In4P3Sb (I-42m); DFT (PBEsol); bulk elastic modulus: 59 GPa
bcc Fe(001) surface, 21.2 Å thick; MEAM (force field); surface formation energy: 2.51 J/m2; vs observed: Fe (Im-3m): mean surface energy 1.95 J/m²